## YAg4In (space group F-43m), neutral In vacancy, 24-atom cell, from the pure elements
MACE-MPA-0 (machine-learned potential) results
E_form: 1.6 eV

## wurtzite AlAs, neutral hydrogen interstitial defect, As-rich environment, 36 atoms per supercell
DFT-LDA results
remark: doubtful: it includes the strain energy of another functional's geometry
E_form: 1.5 eV

## In3GaP4 (space group P-43m), neutral H interstitial, 32-atom cell, from the pure elements
GGA-PBEsol results
E_form: 1.5 eV

## tetragonal PbTiO3 (space group P4mm), neutral titanium vacancy, relative to the pure elements, supercell of 30 atoms
GGA-PBE results
remark: doubtful: it includes the strain energy of another functional's geometry
E_form: 13.7 eV

## anatase HfO2, neutral oxygen vacancy, O-rich environment, 30 atoms per supercell
SevenNet-0 (machine-learned potential) results
E_form: 7.1 eV

## ordered Ge0.5Si0.5O2 (space group P-421m), neutral silicon vacancy, relative to the pure elements, supercell of 24 atoms
vdW-DF-C09 results
remark: doubtful: it includes the strain energy of another functional's geometry
E_form: 14.1 eV

## ordered Si0.5Ge0.5 (space group Cm), neutral germanium vacancy (site 5 of 6), Ge-rich environment, 36 atoms per supercell
LAK results
remark: doubtful: it includes the strain energy of another functional's geometry
E_form: 3.9 eV

## YAuSn (space group P63mc), neutral gold vacancy, relative to the pure elements, supercell of 36 atoms
WC results
remark: doubtful: it includes the strain energy of another functional's geometry
E_form: 1.7 eV

## InGaTe2 (space group P4/mmm), neutral Ga vacancy, 32-atom cell, from the pure elements
PET-OMAD-S (machine-learned potential) results
E_form: 0.6 eV

## TiNbC2 (space group P4/mmm), neutral antisite titanium on the niobium sublattice, relative to the pure elements, supercell of 32 atoms
r2SCAN meta-GGA results
remark: doubtful
E_form: -0.6 eV

## K2TaNbO6 (space group Fm-3m), neutral tantalum vacancy, relative to the pure elements, supercell of 40 atoms
SCAN results
remark: doubtful: it includes the strain energy of another functional's geometry
E_form: 18.7 eV

## ordered Hf0.25Zr0.75O2 (space group P-4m2), neutral zirconium vacancy (site 1 of 2), relative to the pure elements, supercell of 48 atoms
MACE-MPA-0 (machine-learned potential) results
E_form: 15.2 eV

## θ-TaN (space group P-6m2), neutral N vacancy, 36-atom cell, N-rich
GGA-PBE results
remark: doubtful: it includes the strain energy of another functional's geometry
E_form: 5.2 eV

## ordered Ta0.5Nb0.5C (space group P3), neutral tantalum vacancy (site 2 of 3), relative to the pure elements, supercell of 36 atoms
r2SCAN meta-GGA results
E_form: 6.6 eV

## C14 ZrOs2, neutral zirconium vacancy, Os-rich environment, 36 atoms per supercell
GGA-PBE results
E_form: 2.8 eV

## TaSe2, neutral tantalum vacancy in a sheet, Se-rich environment, 36 atoms per supercell
PET-MAD-S 1.6 (machine-learned potential) results
E_form: 0.1 eV

## In3Ga3PAs5 (space group Pmm2), neutral arsenic vacancy (site 2 of 3), relative to the pure elements, supercell of 24 atoms
WC results
remark: doubtful: it includes the strain energy of another functional's geometry
E_form: 2.5 eV

## MoAlB MAB phase (space group Cmcm), neutral molybdenum vacancy, relative to the pure elements, supercell of 30 atoms
rSCAN results
remark: doubtful: it includes the strain energy of another functional's geometry
E_form: 2.8 eV

## ferroelectric LiNbO3, neutral lithium vacancy, relative to the pure elements, supercell of 40 atoms
PW91 results
remark: doubtful: it includes the strain energy of another functional's geometry
E_form: 5.2 eV

## ScGe2SbTe5 (space group P3m1), neutral antisite tellurium on the germanium sublattice (site 1 of 2), relative to the pure elements, supercell of 36 atoms
rev-vdW-DF2 results
E_form: 1.5 eV

## GaAl2As3 (space group P3m1), neutral arsenic vacancy (next to 4 Al), relative to the pure elements, supercell of 24 atoms
PBEsol+D3 results
remark: doubtful: it includes the strain energy of another functional's geometry
E_form: 3.9 eV

## Re2MoO9 (space group Cmmm), neutral rhenium vacancy, relative to the pure elements, supercell of 24 atoms
GGA-PBE results
remark: doubtful
E_form: 11.3 eV

## Sn2SSe3 (space group Pm), neutral Sn-on-S antisite, 24-atom cell, from the pure elements
PET-OMat-S+D3(BJ) (machine-learned potential) results
E_form: 1.2 eV

## wurtzite AlP, neutral phosphorus interstitial, Al-rich environment, 36 atoms per supercell
GGA-PBEsol results
E_form: 4.0 eV

## alpha-Zr (space group P63/mmc), neutral zirconium interstitial, relative to the pure elements, supercell of 36 atoms
EAM (force field) results
E_form: 3.3 eV

## TiVP4O14 (space group P1), neutral antisite vanadium on the phosphorus sublattice (site 2 of 4), relative to the pure elements, supercell of 40 atoms
r2SCAN meta-GGA results
remark: doubtful: it includes the strain energy of another functional's geometry
E_form: -0.2 eV

## TaTi3Si4 (space group Pmmm), neutral silicon vacancy (site 1 of 2), relative to the pure elements, supercell of 32 atoms
GGA-PBEsol results
E_form: 2.3 eV

## BiInO3 (space group R32), neutral indium vacancy, relative to the pure elements, supercell of 30 atoms
PET-OMat-S (machine-learned potential) results
E_form: 4.8 eV

## SnSi3CGe3 (space group R3m), neutral germanium vacancy (site 1 of 3), relative to the pure elements, supercell of 32 atoms
GGA-PBEsol results
remark: doubtful: it includes the strain energy of another functional's geometry
E_form: 2.8 eV

## BaSnO3 (space group Cmmm), neutral oxygen vacancy (site 2 of 2), referenced to the elemental phases, 30 atoms per supercell, biaxial ε_∥ = -1.2% in (110)
GGA-PBEsol results
remark: doubtful: it includes the strain energy of another functional's geometry
E_form: 3.9 eV

## HfZr2GeO8 (space group Pm), neutral oxygen vacancy (site 4 of 8), relative to the pure elements, supercell of 24 atoms
GGA-PBEsol results
E_form: 3.6 eV

## W3MoS4Te4 (space group Pm), neutral S vacancy (site 1 of 4), 24-atom cell, from the pure elements
GGA-PBEsol results
remark: doubtful: it includes the strain energy of another functional's geometry
E_form: 2.6 eV